Simulation summary

binary-encounter-Bethe (BEB) theory on G0W0 levels//ωB97X-D3(BJ) predicts that gaseous ZnCl(OH) (name: chloro(hydroxo)zinc) (remark: not checked against measurements) has an electron energy at the peak of the ionization cross section of 87 eV.

PBEsol on r2SCAN+rVV10 geometries gives an MFM capacitor at V = 0 (film: Pca21 Hf0.5Zr0.5O2 (001), both electrodes: Mo (110)) (thickness 8 cation planes, ordered alloy, bcc Mo electrodes strained onto the film, abrupt single-domain, P with respect to cubic fluorite, top interface with its first electrode layer replaced by Pt, P directed toward the top) (remark: not checked against measurements; an electrode reconstructed) a shift of the top interface's electron barrier from the unmodified interface's of 1.61 eV.

r2SCAN+rVV10 predicts that the band of the symmetric N-C stretch of CH3 bonded to N (3 modes per cell) at the reacting site after the step O-H* + Hf(NMe2)4 → O-Hf(NMe2)3* + HNMe2 on 4H-SiC(0001), with one OH on each top Si atom (1.0 nm² cell) (remark: an idealized termination; the product may have lower forms) has a harmonic wavenumber (intensity-weighted mean) of 959 cm-1.

r2SCAN+rVV10 gives layered hexagonal (held flat) GaN with Mg on 8.33% of the cation sites and Ti on 8.33% of the cation sites (clamped to the wurtzite phase's (0001) plane at -2% biaxial strain, one quasi-random Ga40Mg4Ti4N48 cell) an effective coordination number of N of 3.1 and a mean bond length of N of 1.834 Å.

ωB97X-D3(BJ) predicts that a ligand-transfer intermediate in the gas-phase reaction Nb(CH3O)5 + AlCl3 → Nb(CH3O)4Cl + Al(CH3O)Cl2 (spin multiplicity 1, containing both the breaking and the forming bonds) has a Al-O distance (bond that the reaction forms) of 1.78 Å and a Al-O Mayer bond order (bond that the reaction forms) of 0.76.

r2SCAN molecular dynamics gives the recoil ejection of AlCl from the surface of chlorinated α-Al2O3(0001), with 5.1 terminal Cl and 5.1 bridging OH per nm² (kick along the outward normal to the group fragment of 1 Al and 1 Cl as a whole, which has 3 Al-O bonds to the surface and whose Al lies 2.09 Å below the highest atom, 1.37 nm² cell at 0 K, one trajectory after a recoil of 20.64 eV) a magnetic moment within the fragment of 1 Al and 1 Cl's atomic spheres (at 65.26 fs) of 0.45 μB.

RPBE ΔSCF on r2SCAN+rVV10 geometries predicts that a surface Rh atom (bonded to 9 Rh, and to Cl and Mo of the adsorbate; 0.1 Å above the adsorbate-free surface's top heavy atom; one of 2 alike) beside the adsorbed product of the step MoOCl4 → MoOCl3* + Cl* on pristine Rh(111) (surface concentration Γ = 1.01 nm⁻²) (remark: its lab check passed, but had no case like this; the product may have lower forms) has a core-level Rh 3d5/2 binding energy (from the Fermi level, calibrated to one measured line) of 306.91 eV and a core-level Rh 3d5/2 binding-energy shift (relative to the substrate's own line) of -0.31 eV.

rev-vdW-DF2 predicts that the band of the O-H stretch of hydrogen-bonded OH bonded to Si (the higher in wavenumber of 2 such; one mode per cell) at the reacting site after the step O-H* + SiMe3(OMe) → O-SiMe2(OMe)* + CH4 on SiO2(101) (α-cristobalite, 4.9 single silanols/nm²) (slab model with a cell area of 1.6 nm²) (remark: not checked against measurements; the product may have lower forms) has an infrared intensity (per cell, field normal to the surface) of 210 km/mol.

harmonic transition-state theory on r2SCAN+rVV10//rev-vdW-DF2 predicts that the reaction CHC* → C2* + H* on Al/Cu-terminated θ-CuAl2(101) (remark: the same calculation in rev-vdW-DF2 missed its lab check on barriers; the surface itself rearranges) has a log10 of the forward rate constant in s⁻¹ (200 °C) of -1.9, a log10 of the forward rate constant in s⁻¹ (300 °C) of 0.8, a log10 of the forward rate constant in s⁻¹ (400 °C) of 2.7 and a log10 of the backward rate constant in s⁻¹ (300 °C, per site at unit coverages) of 3.4.

DFT (PBEsol) gives Y at the Σ9 symmetric tilt boundary with GB plane (221) and tilt axis [1-10] in bcc Mo (A = 0.89 nm² per solute) (remark: only its sign in r2SCAN was checked against measurements) a Rice-Wang change in the work of separation per solute atom (negative if embrittling) (solute left where the cleavage finds it) of -0.48 eV.

r2SCAN on HSE06 geometries gives a N–Ga defect pair (N_O–Ga_Zr) in monoclinic ZrO2 (charge +3, spin 1/2, on the O site with 3 Zr at a mean 2.09 Å, about C1 symmetry, nucleus: Zr with 7 O at 2.07 to 2.31 Å, 3.26 Å from the atom with the most spin) (remark: the isotropic part lacks core polarization; in a test radical the isotropic part was over 25% off the all-electron value) an axial ⁹¹Zr hyperfine coupling b (A∥ = a + 2b) of -3.40 MHz.

PBE0-D3(BJ)/SMD//B3LYP-D4 predicts that the Si-Si bond oxidation of SiH3-SiH3 (silicon cluster model) by Cl2 in aqueous solution (3 extra explicit waters, c(etchant) = 1 mol/L, oxidation in one step) (remark: this method missed its lab check) has a Gibbs energy barrier at 25 °C (largest rise from the reactants or any minimum reached first) of 83.6 kJ/mol and a log10 of the Eyring rate per bond in s⁻¹ (25 °C, 1 mol/L of etchant) of -1.9.

LAK ΔSCF on r2SCAN geometries gives the metal atom (of those within 4 Å) whose 1s level changes most at interstitial H (charge +1) in amorphous In-Zn-O with In:Zn = 1:1 (remark: not checked against measurements; a learned potential made the glass; some sites include a lasting rearrangement of the glass) a scatter (1σ) of the core-level In 3d binding-energy shift (over 14 sites where that is In) of 0.15 eV.

HISS predicts that interstitial Ta in wurtzite GaN [P63mc] (net spin 1 μB at charge +2 and 0 μB at charge +1, in a metastable form at charge +2) (remark: the same atoms are lower as another defect; such values missed their lab check) has a relaxation energy (charge +2, from the geometry of charge +1) of 0.85 eV, a Huang Rhys factor (charge +2, from the geometry of charge +1) of 42, an effective phonon energy (charge +2, along the +2/+1 configuration coordinate) of 18 meV, a relaxation energy (charge +1, from the geometry of charge +2) of 0.86 eV, a Huang Rhys factor (charge +1, from the geometry of charge +2) of 41 and an effective phonon energy (charge +1, along the +2/+1 configuration coordinate) of 18 meV.

rev-vdW-DF2 predicts that (CH3)3CNH2 on the Ru(0001) surface at a p-cymene precoverage of 0.6 molecules nm⁻² (1.59 nm² cell, cymene: p-cymene) (remark: this method missed its lab check on clean surfaces) has an adsorption energy (negative if bound) of -1.27 eV.

harmonic transition-state theory on r2SCAN+rVV10//rev-vdW-DF2 gives H transfer from adsorbed SiH3Cl to the surface, leaving adsorbed SiH2Cl, on Si-terminated C54-TiSi2(111) already bearing 4.4 CH3CH(CH3)O per square nanometer (periodic surface cell of 1.36 square nanometres) (remark: the same calculation in rev-vdW-DF2 missed its lab check on clean surfaces' barriers; the surface itself rearranges; the layer rearranges into a higher form than its reference, and a lower one may exist; the layer has a lower arrangement that the search missed; counts from the reactant's rearranged layer; the top may be too high, as its layer is in a higher form than the reactant's; the search may have missed a lower arrangement of the layer) a log10 of the backward rate constant in s⁻¹ (300 °C, per site at unit coverages) of 11.2.

r2SCAN meta-GGA predicts that an H atom (neighbours Ga at 1.66 Å (which has 3 O), In at 1.95 Å (4 O); nearest O at 2.70 and 2.77 Å) at an O vacancy holding one H (charge +1; as H on metal; the missing O was bonded to 1 In and 2 Ga; nearest metals Ga at 1.7 Å, In at 2.2 Å, Ga at 2.4 Å, In at 3.2 Å and Ga at 3.6 Å) in amorphous In-Ga-O with In:Ga = 1:2 (remark: such values missed their lab check, which had only other elements; a learned potential made the glass) has a quadrupole coupling C_Q of ²H of 0.069 MHz and a field-gradient asymmetry η of 0.25.

ωB97X-D3(BJ) predicts that the transition state of the gas-phase oxidative addition Rh(C2H4)2(acac) + GeH4 → RhH(C2H4)2(GeH3)(acac) (singlet path; acac: acetylacetonate) has a magnitude of the imaginary frequency of 105 cm-1 and a total Hirshfeld charge on the first reactant's atoms of 0.04 e.

LAK on r2SCAN geometries predicts that an O atom (neighbours Ga at 1.91 Å (which has 4 O), Zn at 2.05 Å (4 O), In at 2.27 Å (5 O), In at 2.32 Å (5 O); 2.73 Å from the defect) at an O vacancy (charge 0; the missing O was bonded to 3 In; nearest metals In at 1.7 Å, In at 1.9 Å, In at 2.0 Å, In at 3.6 Å and Zn at 3.7 Å) in a-In–Ga–Zn–O with cation ratio In:Ga:Zn = 3:1:1 (remark: such values missed their lab check; a learned potential made the glass) has a quadrupole coupling C_Q of ¹⁷O of 3.47 MHz and a field-gradient asymmetry η of 0.55.

r2SCAN meta-GGA predicts that a C–C defect pair (C_S–C_S) in molybdenite (MoS2) [P6_3/mmc, #194] (2H polytype, at the measured lattice, charge -1, D3h symmetry, local vibrational mode: the 4th highest of 5, shared by the defect's C and C) (remark: may lie within the host's longitudinal optical band) has a share of the mode's kinetic energy (on the other of the defect's two C) of 0.29, a share of the mode's kinetic energy (on one of the defect's two C) of 0.29, a share of the mode's kinetic energy (on a Mo 2.03 Å from the defect's C, the highest in share of 3 such) of 0.06, a share of the mode's kinetic energy (on a Mo 2.03 Å from the defect's C, the 2nd highest in share of 3 such) of 0.06, a share of the mode's kinetic energy (on a Mo 2.03 Å from the defect's C, the 3rd highest in share of 3 such) of 0.06 and an angle of the motion from the c axis (for the other of the defect's two C) of 1 degrees.

ωB97X-D3(BJ) predicts that the product complex of the gas-phase abstraction Mo((CH3)3CN)2Cl2 + SiH3 → Mo((CH3)3CN)2Cl + SiH3Cl (doublet state) has an entropy at 298 K and 1 bar relative to the separated reactants of -139.4 J/(mol K), a total Hirshfeld charge on the first reactant's atoms of -0.16 e and a net spin population on the first reactant's atoms of 0.98.

r2SCAN molecular dynamics gives one impact of a neutral 25 eV Ar atom on Si(100)-(2×1), with one H on each dimer atom, after adding 5.1 HF per nm² (perpendicular incidence, target point 0.1 Å from the highest Si, line 1.17 Å from H lying 1.0 Å above the top and 1.29 Å from H lying 0.5 Å above the top, substrate at 0 K) (remark: one trajectory, not a mean) a kinetic energy of the atoms that stay (at the run's end, after 406 fs) of 7.37 eV, a gain in potential energy (at the run's end, after 406 fs) of 10.89 eV and an energy carried off by the damping that stands for the surrounding solid (at the run's end, after 406 fs) of 6.62 eV.

HSE06 hybrid DFT gives B on C's site with added H near the interface of SiO2 on the polar faces of 4H-SiC (3.8 Å into the 4H-SiC from interface 1, the Si face, (0001), of 4H-SiC against SiO2) (remark: one site in one model; the passivant doesn't stay bonded at the defect; not checked against measurements) a binding energy (positive if bound) relative to a free H atom (Fermi level at the CBM of 4H-SiC) of 0.79 eV.

r2SCAN+rVV10 predicts that cation-codoped polar orthorhombic HfO2 containing Mg (3.12% of cation sites) and Mo (3.12% of cation sites) (stress-free, single Hf30MgMoO64 special quasirandom structure, collective polarization reversal through the nonpolar tetragonal intermediate) (remark: this method missed its lab check; real films switch at far lower fields) has an intrinsic coercive field from the path's steepest slope (forward) of 14.6 MV/cm and an intrinsic coercive field from the path's steepest slope (backward) of 14.7 MV/cm.